Simulation summary

We ran RPBE on a neutral O vacancy (site 1 of 3) in SiO2 (I-4m2) (30-atom cell, O-rich) (remark: doubtful: it includes the strain energy of another functional's geometry) and found that its defect formation enthalpy ΔHf is 4.78 eV.
We ran GGA-PBEsol on the V2AlC MAX phase(11-20) surface (slab thickness = 5.8 Å) and found that its average DOS within approximately ±0.2 eV of the Fermi level is 0.598 states/eV per atom.
When a 2D sheet of WS2 (#194) (number of layers: 2) is calculated with PBE+D3(BJ), the mean distance to the closest neighbouring atom is 2.409 Å, the thickness excluding van der Waals radii is 9.236 Å and the average layer-to-layer distance is 6.085 Å.
We ran GGA-PBEsol on the ordered Sc0.5Al0.5N(110) surface (#123) (slab thickness = 6.4 Å) and found that its electron affinity χ is 2.35 eV.
We ran PBE+D3(BJ) on a neutral missing silver atom (VAg) (site 2 of 2) in MgAg3 (#139) (cell size N_atoms = 32) and found that its average DOS within approximately ±0.4 eV of the Fermi level is 0.280 states/eV per atom.
We ran GGA-PBE on SiGe3N4O2 (P1) and found that its mean atomic volume is 13.7 Å^3/atom.
When Ti3VMn4B4 (#38) is calculated with GGA-PBEsol, the net spin moment is 0.04 Bohr magnetons per atom.
When vanadium at the germanium position (5-fold site) in GeO2 (#12) (1 in every 12 substituted) is calculated with GGA-PBE, the total spin magnetic moment of the cell is 0.986 μB.
We ran GGA-PBEsol on Cu2ZrPd (P4/mmm) and found that its density is 9.144 g/cm3, its mean distance to the closest neighbouring atom is 2.682 Å, its average bond length from Zr to its 8 closest atoms is 2.682 Å and its average bond length from Pd to its 8 closest atoms is 2.682 Å.
When Ti12AlIn3N4 (#229) is calculated with MACE-MPA-0 (machine-learned potential), the mean atomic volume is 14.7 Å^3/atom.
When LaBr2Cl (#6) is calculated with r2SCAN+D3(BJ), the static k value is 9.3.
When the (0001) surface of AlP (R-3m) (6.6 Å film) is calculated with GGA-PBE, the electron affinity χ is 3.44 eV.
We ran GGA-PBEsol on CrZrN2 (P4/mmm) and found that its lowest q = 0 optical phonon frequency ν_opt (minus sign if imaginary) is 158.7 cm⁻¹.
When the (001) surface of orthorhombic BaCl2 (Pnma) (14.0 Å film) is calculated with r²SCAN, the ionization potential is 6.95 eV.
We ran GGA-PBE on a neutral I vacancy in RuPd4AlI2 (I4/mmm) (32-atom cell) and found that its average DOS within approximately ±0.4 eV of the Fermi level is 0.752 states/eV per atom.
We ran SevenNet-0 (machine-learned potential) on neutral antisite tin on the cadmium sublattice (SnCd) in CdSnF6 (#148) (pure-element reservoirs, 32-atom supercell) and found that its defect formation enthalpy ΔHf is -0.23 eV.
When the MnP-type PtSi(001) surface (slab thickness = 8.9 Å) is calculated with GGA-PBEsol, the surface formation energy is 1.73 J m-2.
We ran PBE+D3(BJ) on a sheet of YCl (R-3m) (2 layers) and found that its cleavage energy is 0.24 J m-2.
We ran r²SCAN on Al2InGaSb4 (#111) and found that its electron effective mass m* is 0.13 mₑ.
We ran rVV10 on a 2D sheet of MnPSe3 (#12) (1-layer-thick film) (remark: not the ground state) and found that its average DOS within approximately ±0.2 eV of the Fermi level is 0.247 states/eV per atom, its DOS spin polarization near EF is 26.41 % and its largest single-site spin moment (m_max) is 4.258 μB.
When the HfCoSi(110) surface (#216) (slab thickness = 6.1 Å) is calculated with r2SCAN+rVV10, the net spin moment is 0.12 Bohr magnetons per atom.
When Cd2ZnCuGe2O8 (#6) is calculated with MACE-MPA-0 (machine-learned potential), the incompressibility is 73 GPa.
When ordered Si0.125Ge0.875 (#215) is calculated with GGA-PBE, the formation energy per atom is 0.01 eV atom⁻¹.
When WTaO4 (#113) is calculated with r²SCAN, the unit cell dimension a is 4.921 Å and the length of lattice vector c is 5.675 Å.
When the ferroelectric LiNbO3(11-20) surface (#161) (slab thickness = 7.6 Å) is calculated with GGA-PBEsol, the calculated band gap Eg is 2.68 eV. When bulk LiNbO3 (trigonal, R3c) is measured, the band gap is 4.0 eV.
When a neutral missing gallium atom (VGa) in InGaMgO4 (#160) (pure-element reservoirs, 28-atom supercell) is calculated with SevenNet-l3i5 (machine-learned potential), the defect formation enthalpy ΔHf is 8.23 eV.
We ran GGA-PBE on a (001) film of RbBH4 (about 10 Å thick (on the ordered crystal's own axes), with Cl for the outermost H) and found that its electron affinity χ is 2.49 eV.
When Au substituting for Ir in IrCo3Si4 (R3) (1 in 4) is calculated with r²SCAN, the unit cell dimension a is 6.352 Å, the length of lattice vector c is 7.847 Å, the average of the 13 shortest interatomic distances from the doping site is 2.633 Å and the ΔV_atom/V_atom is 1.093 %.
When Cd4ZnTe5 (R3m) is calculated with optB88-vdW, the reciprocal of the direction-averaged inverse hole effective mass is 0.150 mₑ.
We ran HSE on a 2D sheet of GeSb2Te4 (#160) (1-layer-thick film) and found that its calculated band gap Eg is 0.54 eV.
When CSi5 (#12) is calculated with PET-OMAD-S (machine-learned potential), the mean atomic volume is 16.8 Å^3/atom.
When the EuIn2Bi2(10-10) surface (#164) (slab thickness = 4.6 Å) is calculated with GGA-PBEsol, the mean distance to the closest neighbouring atom is 3.049 Å, the slab thickness between the outermost nuclei is 2.888 Å and the min. internuclear distance is 3.006 Å.